Calculated properties

Crystal	Symmetry	System	Functional	Remark	Activation energy for Os-vacancy-mediated diffusion at equilibrium under Os-rich conditions, referenced to the most stable site [eV]	Activation energy for Os-vacancy-mediated diffusion at equilibrium under Al-rich conditions, referenced to the most stable site [eV]
OsAl	Pm-3m	dissolved W, rich limits set by the pure elements or spontaneous vacancies, ignoring other compounds	PBEsol on r2SCAN geometries	the same calculation in r2SCAN missed its lab check; may not be converged with the cell's size; this route is in doubt	5.73	3.62